{"formula": "V_O defect in the interface region of a-ZrO₂ on a-Al₂O₃", "case": "at a depth of 0.3 Å in amorphous Al₂O₃ from interface 2, with 1 Al and 2 Zr nearest neighbors", "xc": "HISS", "remark": "one site in one model; the defect moves or rebonds away from this site; not converged with the cell's size; a lower structure may be missing; the same calculation in HSE06 missed its lab check", "E(+2/0) − EV, with EV of amorphous ZrO₂ [eV]": 5.24}